According to DFT-HSE06, a freestanding sheet of orthorhombic SnTiZr2N4Cl4 (Fmm2) (3-layer slab) has a calculated E_gap of 2.4 eV.
At the HSE03 level, a (10-10) slab of cadmium selenide (CdSe) (approx. thickness 11 Å, Te instead of the outermost Se) shows a calculated E_gap of 1.4 eV.
At the DFT-r2SCAN level, the (100) surface of CsCNS (Pnma) (11.9 Å film) shows a calculated E_gap of 4.9 eV.
According to DFT-HSE06, wolframite InTaO4 (P2/c) has a calculated E_gap of 5.3 eV.